DFT results

When a Hf atom (in CH3Cl2HfO; bonded to O and 2 Cl, and to 2 O of the surface) of the adsorbed product of the step O-HfCl3* + MeOH → O-HfCl2(OMe)* + HCl (earlier: HfCl4 binds at O-H and loses Cl as HCl) on α-cristobalite SiO2(101) with 4.9 single silanols per nm² (coverage 0.61 per nm²) is calculated with r2SCAN ΔSCF on r2SCAN+rVV10 geometries (remark: its lab check passed, but had no case like this; its calibration, in a metal, may not carry over; the product may have lower forms; less sure for a transition metal in a compound), the BE(Hf 4f7/2) relative to E_vac of the surface prior to adsorption (single-line experimental calibration) is 22.81 eV.

We ran HSE06 ΔSCF on r2SCAN+rVV10 geometries on a surface Hf atom (bonded to 7 O; 1.8 Å below the adsorbate-free surface's top heavy atom) beside reacted HCOOH (split into CHO2 (on Hf) and H (on O)) on hydroxyl-covered monoclinic HfO₂(1̄11) with OH densities of 2.3 nm⁻² (terminal) and 2.3 nm⁻² (bridging) (surface coverage 0.76 nm⁻²) (remark: its lab check passed, but had no case like this; its calibration, in a metal, may not carry over; other products may be lower; less sure for a transition metal in a compound) and found that its BE(Hf 4f7/2) relative to E_vac of the surface prior to adsorption (single-line experimental calibration) is 21.51 eV.